formula & symmetry & case & theory & remark & result \\
\hline
Al3B5N8 & #25 & under 0.5 GPa & LDA & doubtful & mh* (harmonic average over directions) 1.124 m_0 \\
ilmenite-type zinc metasilicate & #148 & - & HSE06@PBE & - & computed direct gap Eg,dir 5.614 eV \\